Calculated properties

According to r2SCAN, AlCu$_{4}$Ge$_{3}$La$_{2}$ in P-4m2, No. 115 (remark: metallic, and in good metals electrons carry most of the heat) has a K/μ of 1.74, a compressional wave velocity of 4.99 km/s, a shear sound velocity of 2.85 km/s, a v$_{m}$ of 3.16 km/s, a θ$_{D}$ of 359 K and a minimum lattice thermal conductivity of 0.86 W/(m·K).
According to r2SCAN, Ag$_{7}$MgZn$_{5}$ in Imm2, No. 44 has a heat of formation of -0.05 eV atom⁻¹.